{"compound": "triclinic HfTi₃O₈", "space_group": "P-1", "method": "DFT-r2SCAN", "formation energy relative to the convex hull [meV atom⁻¹]": 50, "atomization energy per atom [eV atom⁻¹]": 6.99, "density [g/cc]": 6.09, "DFT+SOC formation energy [eV atom⁻¹]": -3.394}
{"compound": "wakefieldite (YVO₄)", "system": "(1 1 0) surface plane, terminated by 2 O, with YV beneath, from the bulk band edges", "method": "DFT-r2SCAN", "E_vac − E_VBM [eV]": 8.1}
{"compound": "La4Mg7Ge6", "space_group": "C2/m", "system": "(010) surface, ending in La4Mg7Ge6 over La4Mg7Ge6", "method": "DFT-r2SCAN", "electron work function [eV]": 3.5}
{"compound": "TbPtAl", "space_group": "Pnma", "system": "(100) surface, ending in Tb over Al", "method": "DFT-r2SCAN", "electron work function [eV]": 2.8}
{"compound": "tetragonal Li₂CN₂", "space_group": "I4/mmm", "system": "Ca-on-Li substitution", "method": "r²SCAN with HSE06 band edges", "number of unpaired electrons in the +1 charge state": 0.00, "number of unpaired electrons in the 0 charge state": 1, "number of unpaired electrons in the -1 charge state": 0.00}
{"compound": "hexagonal La₃CuSnSe₇", "space_group": "P6₃", "system": "Co-on-Sn substitution, in the growth that favours it most", "method": "r²SCAN+rVV10 with HSE06 band edges", "formation energy ΔE_f with the Fermi level at the center of the bandgap [eV]": 0.48}
{"compound": "monoclinic SrSi₇N₁₀", "space_group": "Pc", "system": "P-on-Si substitution, site 2a at 0.65 0.38 0.28", "method": "r²SCAN with HSE06 band edges", "remark": "further charges may be stable", "charge-state transition level (+/-) referenced to the VBM [eV]": 4.17, "charge-state transition level (+/-) under the CBM [eV]": 1.15}
{"compound": "triclinic BaP₈", "space_group": "P-1", "system": "(1 0 0) surface plane, P-terminated, with P beneath", "method": "DFT-r2SCAN", "surface energy [J/m²]": 0.5}
{"compound": "orthorhombic HfS₃", "space_group": "Cmcm", "system": "Hf vacancy defect, in the growth that favours it most", "method": "r²SCAN+rVV10 with HSE06 band edges", "remark": "further charges may be stable", "defect formation energy at the valence band maximum (q = +2) [eV]": 2.27, "defect formation energy at the valence band maximum (q = +1) [eV]": 2.42, "defect formation energy at the valence band maximum (q = 0) [eV]": 3.46, "defect formation energy at the valence band maximum (q = -1) [eV]": 3.68, "defect formation energy at the valence band maximum (q = -2) [eV]": 4.99, "defect formation energy at the valence band maximum (q = -3) [eV]": 6.97}
{"compound": "Ca2PO3N", "space_group": "Pnma", "system": "(100) surface, ending in CaN over half a plane of O, P and Ca, from the bulk band edges", "method": "DFT-HSE06", "EA [eV]": 0.4}
{"compound": "Cu3SbSe3", "space_group": "Pnma", "system": "Sn on Sb's site", "method": "DFT-HSE06", "charge-state transition level (0/-) referenced to the VBM [eV]": 0.03, "charge-state transition level (0/-) under the CBM [eV]": 1.29}
{"compound": "rhombohedral Y₂Ir₃Al", "space_group": "R-3m", "system": "(10-11) surface plane, terminated by a half-occupied layer of Y, with Ir beneath and, on the other side, terminated by a half-occupied layer of Y, with Ir₂Al beneath", "method": "DFT-r2SCAN", "mean surface energy γ [J/m²]": 1.90, "directionally averaged mean tensile surface stress f [N/m]": 1.9}
{"compound": "zinc-blende AlAs", "space_group": "F-43m", "system": "Ruᵢ diffusion, +2 charge state", "method": "DFT-r2SCAN", "remark": "At the highest saddle the closed shell isn't the lowest electronic state; If the spin changes on the way, to 2 unpaired electrons, the barrier in r2SCAN in the smaller cell could be as low as 2.23 eV; If the spin changes on the way, to 4 unpaired electrons, the barrier in r2SCAN could be as low as 2.14 eV; If the spin changes on the way, to 4 unpaired electrons, the barrier in HSE06 could be as low as 2.14 eV", "migration barrier for 3D percolation [eV]": 2.38}
{"compound": "Rb2AgAsS4", "space_group": "P-1", "system": "(010) surface, ending in Rb over S", "method": "r²SCAN+rVV10", "surface energy [J/m²]": 0.2}
{"compound": "Sm3Tl5", "space_group": "Cmcm", "system": "(111) surface, ending in Sm over Sm and 2 Tl", "method": "DFT-r2SCAN", "tensile surface stress τ averaged over in-plane directions [N/m]": 1.4}
{"compound": "monoclinic Sr₂ZnSbP", "space_group": "P2₁/m", "system": "Zn vacancy defect", "method": "r²SCAN+rVV10 with HSE06 band edges", "remark": "further charges may be stable", "charge-state transition level (2+/0) referenced to the VBM [eV]": 0.01, "charge-state transition level (2+/0) under the CBM [eV]": 0.99, "charge-state transition level (0/-) referenced to the VBM [eV]": 0.27, "charge-state transition level (0/-) under the CBM [eV]": 0.73, "charge-state transition level (-/2-) referenced to the VBM [eV]": 0.46, "charge-state transition level (-/2-) under the CBM [eV]": 0.54}